{"formula": "orthorhombic CaLi2GeSe2S2", "sg": "Fmm2", "xc": "GW (G0W0 from PBEsol)", "calculated min. direct gap [eV]": 3.043}
{"formula": "TiPtS2Se2", "sg": "P-3m1", "xc": "DFT-LDA", "mean density of states in a window of roughly ±0.2 eV centred on EF [states/eV per atom]": 0.256, "shear modulus (VRH average) [GPa]": 42.42, "Hill-averaged Young's modulus [GPa]": 103.6, "elastic constant C11 [GPa]": 175.3, "elastic constant C12 [GPa]": 51.26, "elastic constant C13 [GPa]": 30.71}
{"formula": "trigonal Ba2SH2", "sg": "P-3m1", "xc": "GGA-PBEsol", "Debye temperature ΘD from the average sound velocity [K]": 251.2}
{"formula": "rhombohedral GaIn3Sc3N7", "sg": "R3m", "xc": "r²SCAN+D3(BJ)-ATM", "hole effective mass (harmonic mean over directions) [m₀]": 0.495}
{"formula": "hexagonal BeSe", "sg": "P63/mmc", "xc": "GGA-PBEsol", "shear modulus (VRH average) [GPa]": 31.24, "Hill-averaged Young's modulus [GPa]": 84.52, "elastic constant C11 [GPa]": 160.1, "elastic constant C12 [GPa]": 79.32, "elastic constant C13 [GPa]": 46.63}
{"formula": "trigonal ordered W0.75Mo0.25S0.75Se1.25", "sg": "P3m1", "case": "under biaxial strain of +2% in the (0001) plane, other dimensions fixed", "xc": "MS2", "calculated min. direct gap [eV]": 0.673}
{"formula": "trigonal Mn3Mg3Se4Te2", "sg": "P3m1", "xc": "r²SCAN+rVV10", "remark": "not the ground state", "net magnetic moment μ [μB/atom]": 1.25}
{"formula": "Ca2CuZn3", "sg": "R-3m", "xc": "rVV10", "ΔEf [eV atom⁻¹]": -0.26}
{"formula": "tetragonal ordered Si0.875Sn0.125", "sg": "I-42m", "xc": "GGA-PBEsol", "elastic constant C33 [GPa]": 138.1, "elastic constant C44 [GPa]": 65.57, "polycrystalline Poisson's ratio ν (Hill average)": 0.236, "Vickers hardness (empirical model) [GPa]": 8.189, "polycrystalline longitudinal sound velocity [km s⁻¹]": 7.186, "aggregate shear-wave velocity VS [km s⁻¹]": 4.225}
{"formula": "cubic Zr3Mg", "sg": "Pm-3m", "xc": "r²SCAN", "remark": "doubtful", "mean Fermi speed [10⁵ m/s]": 2.005}
{"formula": "tetragonal ZnMg2O3", "sg": "I4/mmm", "xc": "PET-MAD-S 1.6 (machine-learned potential)", "average volume per atom [Å3/atom]": 9.4}
{"formula": "triclinic ordered Al1.5Ga2.5CO4", "sg": "P1", "xc": "GGA-PBEsol", "bulk modulus B [GPa]": 118}
{"formula": "Mg3ZnO4", "sg": "P4/mmm", "xc": "r²SCAN", "unit cell dimension a [angstrom]": 2.984, "lattice parameter c [angstrom]": 8.430, "volumetric mass density [g/cm³]": 4.476, "average nearest-neighbor distance ⟨dNN⟩ [angstrom]": 2.098, "min. O–1NN distance [angstrom]": 2.082, "d_max from O to its first coordination shell [angstrom]": 2.133}
{"formula": "orthorhombic ordered RhSn1.5Ge0.5", "sg": "Fmm2", "xc": "BEEF-vdW", "ΔEf [eV atom⁻¹]": -0.31}
{"formula": "rhombohedral AuNa2F", "sg": "R-3m", "xc": "GGA-PBEsol", "average volume per atom [Å3/atom]": 15.9}
{"formula": "orthorhombic GaIn5P4Sb2", "sg": "C222", "case": "+0.5% strain applied along the [010] axis", "xc": "MACE-MPA-0 (machine-learned potential)", "E_strained − E_unstrained [meV atom⁻¹]": 0.082, "uniaxial normal stress (compression negative) [GPa]": 0.192}